First-principles data

formula  space group  system  method  remark  result
orthorhombic MoCo2B4  Immm  r²SCAN geometry, a < b < c setting  r²SCAN+SOC  -  areal ballistic conductance for transport normal to the (111) plane 0.570 ×10¹⁵ S/m²
tetragonal MoSi2  I4/mmm  freestanding 1.81 nm (110) film, 8 layers of atoms, upper face decorated with ordered fluorine adatoms at an areal density of 5.6 nm⁻²  PBEsol on rescaled r²SCAN geometries  not checked against measurements  fluorine adsorption energy ΔE_ads per adatom (referenced to ½ F2, negative if favorable, without zero-point correction) -3.61 eV
unsupported orthorhombic TiO2(001) film (α-PbO2 type, Pbcn, 2 cation layers)  -  bare slab, Miller indices for a 4.5 × 5.5 × 4.9 Å cell  one-shot HSE06 on r²SCAN+rVV10 orbitals and geometries  not checked against measurements; the film left that phase as it relaxed, and what it became depends on the search  surface excess energy per unit area relative to the parent crystal, averaged over both sides 0.973 J m-2
gaseous SnH3(NHtBu)  -  -  PBE0-D3(BJ)  -  μ 0.76 D; E_HOMO -6.46 eV; calculated ΔE_HOMO-LUMO 6.14 eV; ZPE correction to the electronic energy 414.7 kJ/mol; absolute entropy at 298 K (standard state) 401 J/(mol K); harmonic wavenumber of the most intense infrared absorption 1945 1/cm
amorphous InGaZnO4  -  O atom (bonded to 2 In and 1 Ga; 3.82 Å from the defect) at interstitial H (charge -1; as H on metal; nearest metals Zn at 1.6 Å, Zn at 1.7 Å, Ga at 2.5 Å, Ga at 2.8 Å and In at 3.5 Å)  LAK on r²SCAN geometries  such values missed their lab check; a learned potential made the glass; usually not the lowest form at this charge; includes a lasting rearrangement of the glass  ¹⁷O quadrupolar coupling constant C_Q 5.15 MHz
gaseous Mo(EtCp)(NO)⁺  -  cation of: (ethylcyclopentadienyl)(nitrosyl)molybdenum  ωB97M-V//ωB97X-D3(BJ)  spin-contaminated  lowest-energy spin multiplicity 2
thermal ALD of PtSi on Si-terminated PtSi(011) (b < a < c setting) using Pt(acac)2 followed by SiH4  -  doses: 10 Pa for 2 s then 100 Pa for 10 s, with 5 s purges, acac: acetylacetonate  a mean-field microkinetic model on r²SCAN+rVV10//rev-vdW-DF2 (worse than guessing on published processes)  this model missed its lab check; the model has no sink for the precursor's carbon, so any that stays limits growth; saturation is unsure, as dense layers rebuild the surface; no growth of PtSi, with solid SiO2 favoured; that may be false, as this functional puts deposition too far uphill  net Pt gain per ALD cycle at a substrate temperature of 400 °C 0.00 atoms/nm²; net Si gain per ALD cycle at a substrate temperature of 400 °C 0.00 atoms/nm²
180° domain wall of (110) orientation in Hf0.5Zr0.5O2 in its polar orthorhombic Pca2_1 structure  -  with the tetragonal pattern kept and the polar layers shifted by half a cell, cations ordered in planes that alternate along b  LDA on r²SCAN+rVV10 geometries  not checked against measurements; the cell's two walls differ  E_DW 412.7 mJ/m²; wall-migration barrier for the entire wall advancing one step, each O staying in its own cation tetrahedron 34.3 mJ/m²